Task: estimate the r2SCAN+rVV10 result for the (10-10) facet of MgCN2 (space group R-3m) (4.7 Å film).
Answer: surface energy 1.7 J/m2

Q: What does DFT-PBEsol give for the Cu_Pd defect (11-fold site) in Pd2P (space group P31m) (1 in 18)?
A: The lattice constant a is 6.421 Å, the lattice constant c is 3.541 Å, the mean distance from the doped site to its 11 nearest neighbours is 2.698 Å and the change in volume per atom is -0.228 %.

Task: estimate the PBEsol+DMFT result for In substituting for Fe in rhombohedral BiFeO3 (space group R3c) (1 in 8).
Answer: largest lasting moment of a d shell in the paramagnet 4.698 μB and largest instantaneous moment of a d shell 4.725 μB

Q: What does MS-PBEl give for a (001) film of WCr (about 12 Å thick, with V for the outermost W) (remark: doubtful)?
A: The magnetic moment is 0.4 μB/atom.

Task: estimate the hybrid DFT (HSE06) result for Ti2ZrCoRh2 (space group I4mm) (remark: doubtful).
Answer: largest spin moment on one atom 1.752 μB

Task: estimate the DFT (r2SCAN) result for In7GaSb8 (space group Pmm2).
Answer: lattice constant a 4.606 Å, lattice constant b 9.210 Å and lattice constant c 12.99 Å

Q: What does HISS give for a sheet of ZnPS3 (space group P-1) (2 layers)?
A: The electron affinity is 2.8 eV.

Q: What does HLE17 give for ZrNb2Si2C5 (space group P3m1)?
A: The density of states within about 0.4 eV of the Fermi level is 0.329 states/eV per atom.

Task: estimate the DFT-PBEsol result for TiTa2W2Mo4 (space group C2/m).
Answer: volume 16 Å³/atom

Q: What does DFT-PBEsol give for a (110) film of Y5RuCu4 (about 7 Å thick, with Ag for the outermost Cu)?
A: The computed band gap is 0.0 eV.

Q: What does WC give for the (100) facet of MgPbSe2 (space group C2/m) (10.1 Å film)?
A: The electron affinity is 3.9 eV.

Task: estimate the DFT (r2SCAN) result for VNi2Al3 (space group P4/mmm).
Answer: lattice constant a 2.777 Å and lattice constant c 9.729 Å